Simulation summary

Compound	Space group	System	Functional	Polarization extinction ratio (PER) of the wire grid at 365 nm [dB]	Transmittance of the wire-grid polariser at a wavelength of 365 nm [%]
UNi4Pt	F-43m	-	Meep, on r2SCAN	30.4	67
YPt2Si	Pnma	-	Meep, on r2SCAN	26.5	65
Li2CdGe	Fm-3m	-	Meep, on r2SCAN	25.1	77
Y2MgPd3	P4/mmm	-	Meep, on r2SCAN	16.7	63
Ti3BiTe	P2_1/m	-	Meep, on r2SCAN	26.2	65
CdVO3	Pnma	-	Meep, on r2SCAN with the gap of HSE06	3.1	87
RhCu7	Fm-3m	-	Meep, on r2SCAN	21.1	65
In3GaSb4	P-43m	gap: G0W0, wavelength: 365, period: 100, width: 30, height: 150	Meep, on r2SCAN+rVV10 with the gap of G0W0@r2SCAN	42.0	58
BiMn2O2(PO4)	Pnma	-	Meep, on r2SCAN+U with the gap of HSE06	0.0	96
Sr3CuZn2	Pnma	-	Meep, on r2SCAN	9.7	52
YSc2O4	Pm	gap: HSE06, wavelength: 365, period: 100, width: 30, height: 150	Meep, on r2SCAN	2.6	84
KPt2	Fd-3m	-	Meep, on r2SCAN	17.4	62
Zr3Al3C5	P6_3/mmc	-	Meep, on r2SCAN	22.6	68
4H-NbSe2	P-6m2	-	Meep, on r2SCAN+rVV10	17.8	72
AlZr4N3	P63/mmc	gap: HSE06, wavelength: 365, period: 100, width: 30, height: 150	Meep, on PBEsol	18.0	62
1T-VSe2	P-3m1	-	Meep, on r2SCAN+rVV10	27.5	66
C40 VSi2	P6422	-	Meep, on r2SCAN+rVV10	36.0	61
NbMoTe4	P-6m2	-	Meep, on r2SCAN	39.9	61
triclinic cobalt metavanadate	-	-	Meep, on r2SCAN+U with the gap of HSE06	7.2	85
BaAu9Zn3	C2/m	-	Meep, on r2SCAN	16.7	61
HfAu	Pm-3m	gap: HSE06, wavelength: 365, period: 100, width: 30, height: 150	Meep, on PBEsol	18.9	67
BaTi2As2O	P4/mmm	-	Meep, on r2SCAN	26.0	66
TiV2O7	Pa-3	-	Meep, on r2SCAN+U with the gap of HSE06	0.6	96
Mg2Ir6B	Fm-3m	-	Meep, on r2SCAN	27.4	66
Mg2Ag6Sb	P4_2/mnm	-	Meep, on r2SCAN	23.0	69
1T-zirconium ditelluride	P-3m1	-	Meep, on r2SCAN+D4	16.9	73
α-antimony(III) telluride	-	-	Meep, on r2SCAN+D4 with the gap of HSE06	30.8	80
Sr3Au4Sn4	Immm	-	Meep, on r2SCAN	21.1	64
CrCoSi2	P2_1	-	Meep, on r2SCAN	30.4	65
PrAu9Zn3	C2/m	-	Meep, on r2SCAN	20.7	64
CaPtIn	Pnma	-	Meep, on r2SCAN	21.5	65
LaRuSi3	I4mm	-	Meep, on r2SCAN	27.9	65